DFT results

When GaAu2MgBa in I-4m2 is calculated with HSE06, the calculated E_gap is 0.00 eV.
When SnSe2O6 in P2_1/c ((100) in-plane biaxial strain of -1.2%) is calculated with HSE06, the V/N is 15.1 A^3/atom.